| compound | space group | system | method | remark | result |
|---|---|---|---|---|---|
| ScCuS2 | R-3m | - | PBEsol | - | mean electron mass 0.65 m_e |
| TiCo2Si6 | P-3m1 | -1% biaxial strain in the (11-20) plane | r2SCAN | - | strain normal to the (11-20) plane 0.835 % |
| Al₂NiPt | P4/mmm, No. 123 | P4/mmm ordering, 33% unlike pairs | PBEsol | doubtful | energy relative to the Fm-3m order 23.85 meV/atom |
| Co₂GeV | Fm3̄m, No. 225 | - | PET-OMat-S (machine-learned potential) | - | energy of formation -0.24 eV/atom |
| BIr₃Sm | Pm3̄m, No. 221 | - | r2SCAN | - | net moment 0.99 μB/atom |
| MgN₂Ti | R3̄m, No. 166 | - | r2SCAN | - | elastic Debye temperature 970.4 K |
| Cd₂K₂PbTe₄ | C2/m, No. 12 | - | PBEsol | - | hole mass (harmonic mean over directions) 0.532 m_e |
| Pb₃Si₁₃ | R3m, No. 160 | at 2 gigapascals | r2SCAN | - | volume 22.6 Å³/atom |
| Al4Ru2CoCu | Amm2 | on the lattice of Ti4Ru2CoCu | PBEsol+DMFT | - | largest lasting moment of a d shell in the paramagnet 0.277 μB; largest instantaneous moment of a d shell 1.396 μB; mass enhancement of the quasiparticles 1.385 |
| B₃CHf₄ | Pm3̄m, No. 221 | - | r2SCAN | - | volume 13.6 Å³/atom |
| Zr3Pt4Sb4 | I-42m | - | PET-OMat-S (machine-learned potential) | - | lowest optical phonon at the zone centre (negative if imaginary) 87.30 cm⁻¹ |
| NbPtSe₂Te₂ | P3̄m1, No. 164 | - | r2SCAN+rVV10 | - | elastic constant C33 29.71 GPa; elastic constant C44 17.61 GPa; Poisson's ratio (Hill average) 0.234 |
| BIn₃N₂P₂ | P3m1, No. 156 | - | LDA | doubtful: it includes the strain energy of another functional's geometry | energy of formation -0.13 eV/atom |
| La3RhPd2Ga3 | P-62m | - | PET-OMAD-S (machine-learned potential) | - | elastic constant C44 26.72 GPa; Poisson's ratio (Hill average) 0.360; longitudinal speed of sound in a polycrystal 3.724 km/s; transverse speed of sound in a polycrystal 1.743 km/s; elastic Debye temperature 212.8 K |
| Cu2HgGeS2Se2 | Fmm2 | - | r2SCAN | - | lattice constant a 7.970 Å; lattice constant b 8.011 Å; lattice constant c 10.79 Å; density 5.997 g/cm³; mean distance to the nearest neighbour 2.349 Å |
| FeB-type GeZr | - | - | r2SCAN | - | longest distance from Ge to its first shell of neighbours 3.050 Å |